Calculated properties

[r2SCAN+D4] Cs2KRbCa4Sb4 (No. 107): mean electronic dielectric constant ε∞ = 5.507, direction-averaged n(0) = 2.347
[PBEsol] GaAl2Sb3 (Imm2) (remark: doubtful): mean electronic dielectric constant ε∞ = 14.00, direction-averaged n(0) = 3.741
[PBEsol] SrSiAsP (No. 24) (remark: doubtful): mean electronic dielectric constant ε∞ = 10.82, direction-averaged n(0) = 3.290
[r2SCAN] AgAu2PS4 (No. 121) (remark: doubtful): mean electronic dielectric constant ε∞ = 9.711, direction-averaged n(0) = 3.116